First-principles data

formula & space group & system & method & remark & result \\
\hline
Ge2 Zn1 & Fm$\bar{3}$m, No. 225 & - & mBEEF & - & volume 19.0 Å³/atom \\
Ba2 O8 Sn3 & C2/m, No. 12 & -1.5% biaxial strain in the (001) plane & HISS & - & lowest optical phonon at the zone centre (negative if imaginary) 97.33 cm⁻¹ \\
Fe1 Rh1 Zr2 & Cmmm, No. 65 & - & PBEsol & doubtful: it relaxed to a cell whose proportions differ from the given one's by over 8% & volume 16.3 Å³/atom \\
As1 Pd1 Zn1 & F$\bar{4}$3m, No. 216 & - & PBEsol+DMFT & - & largest lasting moment of a d shell in the paramagnet 0.009 μB; largest instantaneous moment of a d shell 0.711 μB; mass enhancement of the quasiparticles 1.011 \\